Relaxed structures from a DFT study of CH3CHCHC adsorbed on Pt(111)

They can include metastable forms and reference structures, such as a clean host or a free molecule. Learned potentials proposed many of the starting structures, and made any amorphous part.

A slab (C4H5Pt76), relaxed in rev-vdW-DF2 with the first 38 atoms held:
85
Lattice="12.1874 0 0 -6.0937 10.5546 0 0 0 25" pbc="T T F"
Pt 0 0 6
Pt 4.811 0.555 6
Pt 9.622 1.111 6
Pt 2.245 1.667 6
Pt 7.056 2.222 6
Pt -0.321 2.777 6
Pt 4.49 3.333 6
Pt 9.301 3.889 6
Pt 1.924 4.444 6
Pt 6.735 5 6
Pt -0.641 5.555 6
Pt 4.169 6.111 6
Pt -3.207 6.666 6
Pt 1.604 7.222 6
Pt 6.414 7.777 6
Pt -0.962 8.333 6
Pt 3.849 8.888 6
Pt -3.528 9.444 6
Pt 1.283 9.999 6
Pt 3.207 0.37 8.283
Pt 8.018 0.926 8.283
Pt 0.641 1.481 8.283
Pt 5.452 2.037 8.283
Pt 10.263 2.592 8.283
Pt 2.886 3.148 8.283
Pt 7.697 3.703 8.283
Pt 0.321 4.259 8.283
Pt 5.132 4.814 8.283
Pt -2.245 5.37 8.283
Pt 2.566 5.925 8.283
Pt 7.377 6.481 8.283
Pt 0 7.036 8.283
Pt 4.811 7.592 8.283
Pt -2.566 8.147 8.283
Pt 2.245 8.703 8.283
Pt -5.132 9.258 8.283
Pt -0.321 9.814 8.283
Pt 4.49 10.369 8.283
Pt 1.607 0.185 10.537
Pt 11.222 1.29 10.532
Pt 8.649 2.399 10.544
Pt 1.277 2.959 10.538
Pt -1.307 4.074 10.527
Pt 0.944 5.739 10.527
Pt -1.628 6.863 10.542
Pt 3.2 7.397 10.526
Pt -4.167 7.972 10.546
Pt 0.627 8.516 10.535
Pt 5.452 9.058 10.533
Pt 2.88 10.178 10.535
Pt 6.401 0.735 10.562
Pt 3.863 1.849 10.577
Pt 6.1 3.507 10.571
Pt 3.525 4.608 10.565
Pt 8.298 5.183 10.589
Pt 5.78 6.265 10.583
Pt -1.914 9.67 10.592
Pt 9.663 1.088 12.834
Pt 2.198 1.673 12.822
Pt -0.339 2.784 12.831
Pt 9.305 3.888 12.833
Pt 1.836 4.485 12.833
Pt -0.687 5.555 12.826
Pt 4.115 6.194 12.83
Pt -3.241 6.663 12.848
Pt 1.563 7.224 12.835
Pt 6.403 7.789 12.836
Pt -0.984 8.326 12.841
Pt 3.854 8.899 12.832
Pt -3.535 9.448 12.848
Pt 1.306 9.938 12.828
Pt -6.091 10.552 12.827
Pt 7.173 2.163 12.855
Pt 4.368 3.486 12.87
Pt 4.787 0.523 13.048
Pt 6.694 4.981 13.045
C 5.547 2.109 13.97
C 5.226 3.192 14.847
C 6.219 4.303 15.026
H 7.209 3.913 15.315
H 4.415 3.097 15.582
H 4.788 5.842 15.586
C 5.754 5.43 15.92
H 6.486 6.249 15.944
H 5.628 5.053 16.952

A slab (C4H5Pt76), relaxed in rev-vdW-DF2 with the first 38 atoms held:
85
Lattice="12.1874 0 0 -6.0937 10.5546 0 0 0 25" pbc="T T F"
Pt 0 0 6
Pt 4.811 0.555 6
Pt 9.622 1.111 6
Pt 2.245 1.667 6
Pt 7.056 2.222 6
Pt -0.321 2.777 6
Pt 4.49 3.333 6
Pt 9.301 3.889 6
Pt 1.924 4.444 6
Pt 6.735 5 6
Pt -0.641 5.555 6
Pt 4.169 6.111 6
Pt -3.207 6.666 6
Pt 1.604 7.222 6
Pt 6.414 7.777 6
Pt -0.962 8.333 6
Pt 3.849 8.888 6
Pt -3.528 9.444 6
Pt 1.283 9.999 6
Pt 3.207 0.37 8.283
Pt 8.018 0.926 8.283
Pt 0.641 1.481 8.283
Pt 5.452 2.037 8.283
Pt 10.263 2.592 8.283
Pt 2.886 3.148 8.283
Pt 7.697 3.703 8.283
Pt 0.321 4.259 8.283
Pt 5.132 4.814 8.283
Pt -2.245 5.37 8.283
Pt 2.566 5.925 8.283
Pt 7.377 6.481 8.283
Pt 0 7.036 8.283
Pt 4.811 7.592 8.283
Pt -2.566 8.147 8.283
Pt 2.245 8.703 8.283
Pt -5.132 9.258 8.283
Pt -0.321 9.814 8.283
Pt 4.49 10.369 8.283
Pt 1.623 0.211 10.538
Pt 6.431 0.752 10.543
Pt 11.234 1.309 10.537
Pt 1.28 2.974 10.546
Pt 0.957 5.725 10.538
Pt -1.603 6.851 10.535
Pt 3.211 7.404 10.52
Pt -4.16 7.973 10.539
Pt 0.644 8.517 10.53
Pt 5.46 9.086 10.53
Pt -1.915 9.647 10.53
Pt 2.893 10.19 10.537
Pt 3.874 1.897 10.589
Pt 8.672 2.42 10.56
Pt 6.106 3.516 10.574
Pt -1.321 4.073 10.593
Pt 3.551 4.618 10.583
Pt 8.342 5.175 10.576
Pt 5.794 6.297 10.566
Pt 0.034 0.049 12.834
Pt 4.824 0.551 12.821
Pt 9.686 1.08 12.826
Pt 2.283 1.705 12.846
Pt -0.29 2.8 12.85
Pt -0.641 5.57 12.844
Pt 4.116 6.186 12.827
Pt -3.185 6.727 12.821
Pt 1.599 7.221 12.823
Pt 6.422 7.886 12.836
Pt -0.95 8.341 12.826
Pt 3.861 8.91 12.834
Pt -3.51 9.495 12.832
Pt 1.299 9.957 12.828
Pt 7.09 2.104 12.86
Pt 1.936 4.465 12.851
Pt 6.641 5.176 12.861
Pt 9.352 3.907 13.045
Pt 4.541 3.37 13.058
C 7.614 3.648 13.971
C 6.679 4.297 14.835
C 5.303 3.699 15.021
H 4.633 4.472 15.429
H 5.924 1.656 15.497
H 7.025 5.036 15.57
H 4.223 2.028 15.897
C 5.243 2.436 15.866
H 5.54 2.688 16.902

A slab (C4H5Pt76), relaxed in rev-vdW-DF2 with the first 38 atoms held:
85
Lattice="12.1874 0 0 -6.0937 10.5546 0 0 0 25" pbc="T T F"
Pt 0 0 6
Pt 4.811 0.555 6
Pt 9.622 1.111 6
Pt 2.245 1.667 6
Pt 7.056 2.222 6
Pt -0.321 2.777 6
Pt 4.49 3.333 6
Pt 9.301 3.889 6
Pt 1.924 4.444 6
Pt 6.735 5 6
Pt -0.641 5.555 6
Pt 4.169 6.111 6
Pt -3.207 6.666 6
Pt 1.604 7.222 6
Pt 6.414 7.777 6
Pt -0.962 8.333 6
Pt 3.849 8.888 6
Pt -3.528 9.444 6
Pt 1.283 9.999 6
Pt 3.207 0.37 8.283
Pt 8.018 0.926 8.283
Pt 0.641 1.481 8.283
Pt 5.452 2.037 8.283
Pt 10.263 2.592 8.283
Pt 2.886 3.148 8.283
Pt 7.697 3.703 8.283
Pt 0.321 4.259 8.283
Pt 5.132 4.814 8.283
Pt -2.245 5.37 8.283
Pt 2.566 5.925 8.283
Pt 7.377 6.481 8.283
Pt 0 7.036 8.283
Pt 4.811 7.592 8.283
Pt -2.566 8.147 8.283
Pt 2.245 8.703 8.283
Pt -5.132 9.258 8.283
Pt -0.321 9.814 8.283
Pt 4.49 10.369 8.283
Pt 1.605 0.189 10.539
Pt 6.426 0.728 10.535
Pt 11.231 1.291 10.54
Pt 3.856 1.862 10.537
Pt 8.669 2.389 10.54
Pt 1.295 2.974 10.541
Pt 6.102 3.513 10.539
Pt -1.281 4.072 10.535
Pt 8.338 5.18 10.538
Pt 0.967 5.742 10.54
Pt -1.615 6.851 10.539
Pt 0.642 8.513 10.539
Pt -1.934 9.625 10.535
Pt 3.548 4.657 10.568
Pt 5.775 6.3 10.573
Pt 3.218 7.407 10.572
Pt -4.197 7.959 10.566
Pt 5.453 9.064 10.576
Pt 2.907 10.154 10.567
Pt 0.031 0.058 12.834
Pt 4.82 0.56 12.822
Pt 9.633 1.117 12.841
Pt 2.264 1.681 12.832
Pt 7.068 2.211 12.834
Pt -0.314 2.798 12.83
Pt 4.505 3.335 12.836
Pt 9.318 3.889 12.832
Pt 1.935 4.455 12.838
Pt 6.775 4.958 12.833
Pt -0.645 5.556 12.828
Pt -3.204 6.668 12.837
Pt 1.559 7.224 12.832
Pt -0.969 8.345 12.83
Pt -3.518 9.453 12.838
Pt 1.287 10.003 12.838
Pt 4.162 6.073 12.96
Pt 6.466 7.793 12.967
Pt 3.831 8.931 12.97
C 4.809 7.584 14.106
C 4.871 7.648 15.545
H 4.289 5.657 15.89
H 5.176 8.613 15.969
C 4.587 6.604 16.357
C 4.653 6.647 17.84
H 5.362 5.89 18.215
H 4.958 7.633 18.213
H 3.674 6.389 18.278

A slab (C4H5Pt76), relaxed in rev-vdW-DF2 with the first 38 atoms held:
85
Lattice="12.1874 0 0 -6.0937 10.5546 0 0 0 25" pbc="T T F"
Pt 0 0 6
Pt 4.811 0.555 6
Pt 9.622 1.111 6
Pt 2.245 1.667 6
Pt 7.056 2.222 6
Pt -0.321 2.777 6
Pt 4.49 3.333 6
Pt 9.301 3.889 6
Pt 1.924 4.444 6
Pt 6.735 5 6
Pt -0.641 5.555 6
Pt 4.169 6.111 6
Pt -3.207 6.666 6
Pt 1.604 7.222 6
Pt 6.414 7.777 6
Pt -0.962 8.333 6
Pt 3.849 8.888 6
Pt -3.528 9.444 6
Pt 1.283 9.999 6
Pt 3.207 0.37 8.283
Pt 8.018 0.926 8.283
Pt 0.641 1.481 8.283
Pt 5.452 2.037 8.283
Pt 10.263 2.592 8.283
Pt 2.886 3.148 8.283
Pt 7.697 3.703 8.283
Pt 0.321 4.259 8.283
Pt 5.132 4.814 8.283
Pt -2.245 5.37 8.283
Pt 2.566 5.925 8.283
Pt 7.377 6.481 8.283
Pt 0 7.036 8.283
Pt 4.811 7.592 8.283
Pt -2.566 8.147 8.283
Pt 2.245 8.703 8.283
Pt -5.132 9.258 8.283
Pt -0.321 9.814 8.283
Pt 4.49 10.369 8.283
Pt 1.588 0.172 10.533
Pt 11.217 1.285 10.529
Pt 8.661 2.406 10.535
Pt 1.28 2.961 10.531
Pt -1.279 4.077 10.531
Pt 8.334 5.175 10.539
Pt 0.977 5.742 10.539
Pt 5.763 6.276 10.54
Pt -1.599 6.859 10.527
Pt 3.204 7.382 10.541
Pt -4.18 7.95 10.533
Pt 5.428 9.058 10.54
Pt 6.417 0.736 10.568
Pt 3.843 1.851 10.555
Pt 6.084 3.498 10.572
Pt 3.551 4.583 10.599
Pt 0.649 8.542 10.585
Pt -1.933 9.646 10.57
Pt 2.856 10.172 10.579
Pt 9.674 1.105 12.821
Pt 2.17 1.653 12.814
Pt -0.324 2.784 12.826
Pt 9.345 3.908 12.834
Pt 1.921 4.43 12.839
Pt 6.733 5.013 12.831
Pt -0.625 5.555 12.825
Pt -3.214 6.655 12.827
Pt 1.603 7.221 12.847
Pt 6.386 7.748 12.833
Pt -0.986 8.28 12.832
Pt 3.829 8.871 12.846
Pt -3.603 9.394 12.837
Pt 6.066 10.522 12.832
Pt 4.673 0.499 12.867
Pt 7.148 2.297 12.86
Pt 4.159 6.09 12.851
Pt 4.473 3.294 13.051
Pt 1.273 9.987 13.076
C 6.4 0.892 14.012
C 5.281 1.15 14.868
C 4.807 2.561 15.034
H 5.635 3.226 15.329
H 4.949 0.396 15.594
H 2.757 2.081 15.573
C 3.589 2.717 15.916
H 3.24 3.757 15.934
H 3.842 2.421 16.952

A slab (C4H5Pt76), relaxed in rev-vdW-DF2 with the first 38 atoms held:
85
Lattice="12.1874 0 0 -6.0937 10.5546 0 0 0 25" pbc="T T F"
Pt 0 0 6
Pt 4.811 0.555 6
Pt 9.622 1.111 6
Pt 2.245 1.667 6
Pt 7.056 2.222 6
Pt -0.321 2.777 6
Pt 4.49 3.333 6
Pt 9.301 3.889 6
Pt 1.924 4.444 6
Pt 6.735 5 6
Pt -0.641 5.555 6
Pt 4.169 6.111 6
Pt -3.207 6.666 6
Pt 1.604 7.222 6
Pt 6.414 7.777 6
Pt -0.962 8.333 6
Pt 3.849 8.888 6
Pt -3.528 9.444 6
Pt 1.283 9.999 6
Pt 3.207 0.37 8.283
Pt 8.018 0.926 8.283
Pt 0.641 1.481 8.283
Pt 5.452 2.037 8.283
Pt 10.263 2.592 8.283
Pt 2.886 3.148 8.283
Pt 7.697 3.703 8.283
Pt 0.321 4.259 8.283
Pt 5.132 4.814 8.283
Pt -2.245 5.37 8.283
Pt 2.566 5.925 8.283
Pt 7.377 6.481 8.283
Pt 0 7.036 8.283
Pt 4.811 7.592 8.283
Pt -2.566 8.147 8.283
Pt 2.245 8.703 8.283
Pt -5.132 9.258 8.283
Pt -0.321 9.814 8.283
Pt 4.49 10.369 8.283
Pt 6.411 0.739 10.54
Pt 8.665 2.405 10.54
Pt 6.095 3.515 10.531
Pt 8.348 5.18 10.537
Pt 5.772 6.291 10.539
Pt -1.598 6.845 10.531
Pt 3.208 7.402 10.542
Pt -4.165 7.965 10.54
Pt 0.645 8.512 10.539
Pt 5.457 9.075 10.532
Pt -1.924 9.629 10.541
Pt 2.893 10.186 10.54
Pt 1.611 0.198 10.564
Pt 11.238 1.309 10.567
Pt 3.838 1.851 10.563
Pt 1.287 2.961 10.567
Pt -1.267 4.058 10.567
Pt 3.517 4.623 10.562
Pt 0.971 5.725 10.562
Pt 4.827 0.56 12.844
Pt 9.625 1.115 12.838
Pt 7.075 2.225 12.834
Pt 4.549 3.342 12.827
Pt 9.306 3.898 12.839
Pt 6.749 5.013 12.831
Pt -0.665 5.605 12.829
Pt 4.181 6.118 12.84
Pt -3.207 6.671 12.835
Pt 1.606 7.239 12.84
Pt 6.428 7.771 12.83
Pt -0.957 8.351 12.833
Pt 3.849 8.89 12.831
Pt -3.519 9.444 12.841
Pt 1.29 10.008 12.829
Pt 6.083 10.513 12.828
Pt 2.278 1.643 12.957
Pt -0.336 2.78 12.976
Pt 1.949 4.49 12.954
C 1.298 2.973 14.119
H -1.231 2.663 15.342
C 1.495 3.002 15.548
H 2.545 3.122 15.84
C -0.904 2.74 16.391
C 0.564 2.904 16.528
H 10.946 1.837 16.928
H -1.431 3.591 16.855
H 0.945 2.955 17.553
